First-principles data

Crystal  Space group  System  Method  Result  measured
germanium-I  -  -  PET-OMAD-S (machine-learned potential)  bulk elastic modulus 63 GPa  bulk modulus 77.2 GPa (isothermal)
In2PAs  P1  Ge substituting for P (site 3 of 3), 1 in 6  DFT-PBE  theoretical HOMO-LUMO energy gap ΔE_HL 0.000 eV  -